Calculated properties

Crystal  System  Functional  Remark  Result
the reaction Ru(cymene)* + O* → Ru* + cyclo[C(CH(CH3)2)CHCHC(CH3)(O)CHCH]* on Ru(10-11)  cymene: p-cymene  harmonic transition-state theory on rev-vdW-DF2  this method missed its lab check on barriers; the saddle is only one stage's, and another may be higher; DFT didn't follow the whole path  log10 of the forward rate constant in s⁻¹ (200 °C, per site at unit coverages) -13.3; log10 of the forward rate constant in s⁻¹ (300 °C, per site at unit coverages) -9.0; log10 of the forward rate constant in s⁻¹ (400 °C, per site at unit coverages) -5.9; log10 of the backward rate constant in s⁻¹ (300 °C, per site at unit coverages) -0.9
elementary step CHC* + * → C2* + H* on Ir(111)  -  harmonic transition-state theory on rev-vdW-DF2  this method missed its lab check on barriers  log10 of the forward rate constant in s⁻¹ (200 °C) -0.7; log10 of the forward rate constant in s⁻¹ (300 °C) 1.7; log10 of the forward rate constant in s⁻¹ (400 °C) 3.5; log10 of the backward rate constant in s⁻¹ (300 °C, per site at unit coverages) 6.8
the reaction HCOOH* + Cl* → HCOO* + HCl* on Mo(110)  -  harmonic transition-state theory on optB88-vdW//rev-vdW-DF2  the same calculation in rev-vdW-DF2 missed its lab check on barriers  log10 of the forward rate constant in s⁻¹ (200 °C, per site at unit coverages) -0.4; log10 of the forward rate constant in s⁻¹ (300 °C, per site at unit coverages) 2.0; log10 of the forward rate constant in s⁻¹ (400 °C, per site at unit coverages) 3.7; log10 of the backward rate constant in s⁻¹ (300 °C, per site at unit coverages) 11.3
Si₃H₈* dissociation to SiH₃SiHSiH₃* + H* on the CoSi(100) surface exposing both Co and Si  -  harmonic transition-state theory on rev-vdW-DF2  this method missed its lab check on barriers; an adsorbate has partly split; it probably has a faster way to split; no saddle was found on the path  log10 of the forward rate constant in s⁻¹ (200 °C) 11.0; log10 of the forward rate constant in s⁻¹ (300 °C) 11.6; log10 of the forward rate constant in s⁻¹ (400 °C) 12.0
Al(C₂H₅)₃* dissociation to Al(C₂H₅)₂* + C₂H₅* on Sc-precovered Al₃Sc(111) (Al/Sc termination, 10.3 Sc adatoms nm⁻²)  slab cell with a surface area of 1.16 nm²  harmonic transition-state theory on optB88-vdW//rev-vdW-DF2  the same calculation in rev-vdW-DF2 missed its lab check on clean surfaces' barriers; the surface itself rearranges; the saddle has no imaginary mode on a rigid slab; the program warned about an electronic state; may be too fast, as any rise to the separated fragments isn't counted  log10 of the forward rate constant in s⁻¹ (200 °C) 7.4; log10 of the forward rate constant in s⁻¹ (300 °C) 8.6; log10 of the forward rate constant in s⁻¹ (400 °C) 9.4
surface reaction cyclo[CH₂CH₂CH₂CHCH](ads) → cyclo[CH₂CH₂CHCHCH](ads) + H(ads) on Rh(111)  -  harmonic transition-state theory on r2SCAN+rVV10//rev-vdW-DF2  the same calculation in rev-vdW-DF2 missed its lab check on barriers; the slab's lower magnetic state isn't used  log10 of the forward rate constant in s⁻¹ (200 °C) 10.0; log10 of the forward rate constant in s⁻¹ (300 °C) 10.5; log10 of the forward rate constant in s⁻¹ (400 °C) 10.8; log10 of the backward rate constant in s⁻¹ (300 °C, per site at unit coverages) 6.2; log10 of the reaction probability per collision from the gas (300 °C) 0.0